First-principles data

formula; symmetry; system; functional; transition-state osmium magnetic moment [μB]; saddle-point relaxation volume [Å³]; shortest Os-Al interatomic distance at the saddle point [angstrom]; shortest Os-Ta interatomic distance at the saddle point [angstrom]
AlTa₂C; P6₃/mmc; migration of the Os interstitial; r²SCAN; 0; 14.2; 2.33; 2.55